First-principles data

Task: estimate the r2SCAN meta-GGA result for a neutral Ca vacancy (12-fold site) in Ca3Mg2Cu2P4 in P-3m1 (33-atom cell).
Answer: avg. 1NN radial relaxation around the defect (+ outward, − inward) -0.010 Å and maximum atomic displacement in the host lattice 0.062 Å

Q: What does MACE-MPA-0 (machine-learned potential) give for a neutral Ga-on-Sb antisite in Ga3AlP3Sb in Pmm2 (32-atom cell, from the pure elements)?
A: The ΔE_f is 0.43 eV.